First-principles data

amorphous In-Ga-Zn oxide (In:Ga:Zn = 1:3:6), Zn atom (bonded to 4 O; 3.16 Å from the defect) at an O vacancy (charge +2; the missing O was bonded to 1 In and 3 Zn; nearest metals Zn at 2.2 Å, In at 2.4 Å, Zn at 2.8 Å, Ga at 3.0 Å and Zn at 3.0 Å) by HSE06 on r2SCAN geometries (remark: such values missed their lab check; a learned potential made the glass) => ⁶⁷Zn quadrupolar coupling constant C_Q 24.8 MHz
amorphous InGaZnO4 of low density (5.24 g/cm³), Zn atom (bonded to 5 O at 2.01 to 2.13 Å), defect-free, quenched sample 4 by r2SCAN meta-GGA (remark: such values missed their lab check; a learned potential made the glass) => ⁶⁷Zn quadrupolar coupling constant C_Q 22.3 MHz, quadrupolar asymmetry parameter ηQ 0.55
amorphous In-Ga-Zn-O (In:Ga:Zn = 5:1:6), Zn atom (bonded to 4 O; 3.92 Å from the defect) at an O vacancy holding two H (charge +2; as one H on metal and a hydroxyl; the missing O was bonded to 1 In, 1 Ga and 1 Zn; nearest metals Zn at 1.7 Å, Ga at 2.0 Å, In at 2.8 Å, Zn at 3.3 Å and Zn at 3.3 Å) by HSE06 on r2SCAN geometries (remark: such values missed their lab check; a learned potential made the glass) => ⁶⁷Zn quadrupolar coupling constant C_Q 33.2 MHz
amorphous In-Ga-Zn-O (In:Ga:Zn = 3:1:2), Zn atom (neighbours O at 1.92, 1.98 and 2.03 Å; H at 1.71 Å; nearest metal In at 2.88 Å; 1.71 Å from the defect) at an O vacancy holding one H (charge +1; as H on metal; the missing O was bonded to 2 In, 1 Ga and 1 Zn; nearest metals Zn at 2.0 Å, In at 2.1 Å, Ga at 2.3 Å, In at 2.5 Å and Zn at 3.2 Å) by LAK on r2SCAN geometries (remark: such values missed their lab check; a learned potential made the glass) => ⁶⁷Zn quadrupolar coupling constant C_Q -18.5 MHz, quadrupolar asymmetry parameter ηQ 0.54